## the gas-phase dissociative ionization e⁻ + CF3CHFCF3 → CF3CHFCF2⁺ + F + 2 e⁻, parent molecule: 1,1,1,2,3,3,3-heptafluoropropane
B2GP-PLYP-D3(BJ)//ωB97X-D3(BJ) results
remark: this method's mean absolute error is over its lab check's limit
thermodynamic threshold energy at 0 K: 13.93 eV

## the gas-phase dissociative electron attachment e⁻ + InH(NMe3) → In(NMe3) + H⁻
CCSD(T)//ωB97X-D3(BJ) results
remark: not checked against measurements
thermodynamic threshold energy at 0 K: 1.90 eV

## gas-phase dissociative electron attachment e⁻ + InMe2(nPr) → InMe2⁻ + nPr
PBE0-D3(BJ)//ωB97X-D3(BJ) results
remark: not checked against measurements
thermodynamic threshold energy at 0 K: 1.24 eV

## gas-phase dissociative attachment (e + Ru(CO)4(PF3) → PF3 + Ru(CO)4⁻)
PBE0-D3(BJ)//ωB97X-D3(BJ) results
remark: not checked against measurements
thermodynamic threshold energy at 0 K: -0.42 eV